Simulation summary

rev-vdW-DF2 gives Al(N(CH3)2)3 adsorbed on Al/Ni-terminated NiAl(110) precovered with 1.2 iPr-dad per nm² (1.64 nm² cell, iPr-dad: 1,4-diisopropyl-1,4-diazabutadiene) a shortest bond from adsorbate Al to surface Ni of 2.46 Å, a shortest bond from adsorbate Al to surface Al of 2.84 Å, a shortest bond from adsorbate N to surface Al of 2.03 Å, a longest Al-N bond length within the adsorbate of 1.98 Å and a longest C-N bond length within the adsorbate of 1.48 Å.